RuNiAl2 (110) surface (P4/mmm), 10.5 Å thin film / DFT-PBEsol / mean distance to the nearest neighbour: 2.487 Å / distance between the film's outermost nuclei: 8.439 Å / shortest distance between two atoms: 2.414 Å
VB2, (11-20)-oriented film, thickness ~8 Å, Ta replacing the outermost V atoms / DFT-PBE / mean distance to the nearest neighbour: 1.897 Å / height between the outermost atoms: 6.073 Å / distance from a replaced site to the nearest atom of the rest of the film: 2.317 Å
Ga2SeS (P3m1), sheet, 3 layers / PBE+D3(BJ) / mean distance to the nearest neighbour: 2.419 Å / height between the outermost atoms: 20.42 Å / mean spacing of the layers: 7.838 Å
RuCoAl4 (11-20) surface (R-3m), 8.1 Å thin film / DFT-PBEsol / mean distance to the nearest neighbour: 2.408 Å / distance between the film's outermost nuclei: 6.371 Å / shortest distance between two atoms: 2.358 Å
CoPtNi (11-20) surface (P3m1), 5.2 Å thin film / DFT-PBEsol / mean distance to the nearest neighbour: 2.383 Å / distance between the film's outermost nuclei: 4.012 Å / shortest distance between two atoms: 2.303 Å
Pt2CuAl6 (I4/mmm), (100) surface, 6.2 Å film / DFT-PBE / mean distance to the nearest neighbour: 2.510 Å / distance between the film's outermost nuclei: 4.119 Å / shortest distance between two atoms: 2.500 Å
Cu2AlN2I (100) surface (I-4m2), 5.7 Å thin film / DFT-PBE / mean distance to the nearest neighbour: 2.079 Å / distance between the film's outermost nuclei: 4.062 Å / shortest distance between two atoms: 1.894 Å
Y2PtPdBi2 (11-20) surface (R3m), 7.0 Å thin film / DFT-PBEsol / mean distance to the nearest neighbour: 2.799 Å / distance between the film's outermost nuclei: 5.098 Å / shortest distance between two atoms: 2.708 Å
LiSc2Pt (110) surface (Fm-3m), 9.2 Å thin film / DFT-r2SCAN / mean distance to the nearest neighbour: 2.754 Å / shortest distance between two atoms: 2.623 Å
Pt2Ga3 (0001) surface (P-3m1), 15.7 Å thin film / DFT-PBEsol / mean distance to the nearest neighbour: 2.559 Å / distance between the film's outermost nuclei: 14.07 Å / shortest distance between two atoms: 2.496 Å
Hf2Au, (110) film, about 9 Å thick, with Cu for the outermost Au / DFT-PBEsol / mean distance to the nearest neighbour: 2.757 Å / height between the outermost atoms: 6.595 Å / distance from a replaced site to the nearest atom of the rest of the film: 2.715 Å
PbCdTe2 (R3m), freestanding sheet, 2L / r2SCAN+D3(BJ) / mean distance to the nearest neighbour: 2.881 Å / height between the outermost atoms: 13.95 Å / mean spacing of the layers: 8.606 Å
LaCuCoGe2 (100) surface (I-4m2), 6.2 Å thin film / DFT-PBEsol / mean distance to the nearest neighbour: 2.451 Å / distance between the film's outermost nuclei: 4.552 Å / shortest distance between two atoms: 2.274 Å
SbNbN2Cl2 (R3m), freestanding sheet, 2L / PBE+D3(BJ) / mean distance to the nearest neighbour: 2.314 Å / height between the outermost atoms: 16.14 Å / mean spacing of the layers: 9.552 Å
NiAs-type ZrTe (11-20) surface, 3.7 Å thin film / DFT-PBEsol / mean distance to the nearest neighbour: 2.906 Å / distance between the film's outermost nuclei: 2.846 Å / shortest distance between two atoms: 2.906 Å
Au2PbP2 (110) surface (Cmcm), 12.7 Å thin film / DFT-PBE / mean distance to the nearest neighbour: 2.425 Å / distance between the film's outermost nuclei: 11.94 Å / shortest distance between two atoms: 2.217 Å
AlB2N3 (Cm), (010) surface, 7.9 Å film / DFT-PBE / mean distance to the nearest neighbour: 1.532 Å / distance between the film's outermost nuclei: 6.816 Å / shortest distance between two atoms: 1.439 Å
cuprite Cu2O (111) surface, 7.4 Å thin film / DFT-PBEsol / mean distance to the nearest neighbour: 1.831 Å / distance between the film's outermost nuclei: 6.151 Å / shortest distance between two atoms: 1.814 Å
ordered Sc0.25In0.5Al0.25N (010) surface (Cm), 6.8 Å thin film / DFT-r2SCAN / mean distance to the nearest neighbour: 1.954 Å / distance between the film's outermost nuclei: 5.463 Å / shortest distance between two atoms: 1.800 Å
epsilon-Ag3Sn (Pmmn), (100) surface, 7.3 Å film / DFT-PBE / mean distance to the nearest neighbour: 2.977 Å / distance between the film's outermost nuclei: 5.111 Å / shortest distance between two atoms: 2.916 Å
AlB2-type YB2 (11-20) surface, 11.5 Å thin film / DFT-r2SCAN / mean distance to the nearest neighbour: 2.073 Å / distance between the film's outermost nuclei: 10.19 Å / shortest distance between two atoms: 1.633 Å
zincblende InBi (110) surface, 19.4 Å thin film / DFT-PBE / mean distance to the nearest neighbour: 2.954 Å / distance between the film's outermost nuclei: 17.57 Å / shortest distance between two atoms: 2.938 Å
CeSi (001) surface (Pnma), 5.9 Å thin film / DFT-PBE / mean distance to the nearest neighbour: 2.690 Å / distance between the film's outermost nuclei: 4.201 Å / shortest distance between two atoms: 2.444 Å
CuAl4 (C2/m), (001) surface, 11.9 Å film / DFT-PBE / mean distance to the nearest neighbour: 2.645 Å / distance between the film's outermost nuclei: 10.32 Å / shortest distance between two atoms: 2.640 Å
BiSbSeTe2 (C2/m), sheet, 2 layers / r2SCAN+D3(BJ) / mean distance to the nearest neighbour: 2.995 Å / height between the outermost atoms: 17.41 Å / mean spacing of the layers: 10.24 Å
L12 La3In (111) surface (Pm-3m), 8.8 Å thin film / DFT-PBE / mean distance to the nearest neighbour: 3.443 Å / distance between the film's outermost nuclei: 5.836 Å / shortest distance between two atoms: 3.402 Å
HfTa2C3 (10-10) surface (P-3m1), 11.0 Å thin film / DFT-PBEsol / mean distance to the nearest neighbour: 2.113 Å / distance between the film's outermost nuclei: 9.782 Å / shortest distance between two atoms: 1.991 Å
B2 CsCl (110) surface, 14.1 Å thin film / DFT-r2SCAN / mean distance to the nearest neighbour: 3.554 Å / distance between the film's outermost nuclei: 11.66 Å / shortest distance between two atoms: 3.543 Å
WGe2 (110) surface (I4/mmm), 9.5 Å thin film / DFT-PBE / mean distance to the nearest neighbour: 2.591 Å / distance between the film's outermost nuclei: 7.366 Å / shortest distance between two atoms: 2.562 Å
NaMo3S3 (0001) surface (P63/m), 4.4 Å thin film / DFT-PBE / mean distance to the nearest neighbour: 2.523 Å / distance between the film's outermost nuclei: 2.147 Å / shortest distance between two atoms: 2.434 Å
wurtzite ZnSe (10-10) surface (P63mc), 10.3 Å thin film / DFT-PBEsol / mean distance to the nearest neighbour: 2.392 Å / distance between the film's outermost nuclei: 8.468 Å / shortest distance between two atoms: 2.326 Å
FeCo4 (C2/m), (001) surface, 10.5 Å film / DFT-PBEsol / mean distance to the nearest neighbour: 2.381 Å / distance between the film's outermost nuclei: 9.208 Å / shortest distance between two atoms: 2.351 Å